Computed values

Th solute atom in the Σ9 (114)/[11̄0] symmetric tilt GB of face-centred cubic Ir, solute coverage of one atom per 1.25 nm² by DFT-r2SCAN (remark: not checked against measurements; the parted cell's thin grains changed as it relaxed) → surface segregation energy from a substitutional site in bulk Ir, solute left at its as-cleaved site (negative if bound) -4.83 eV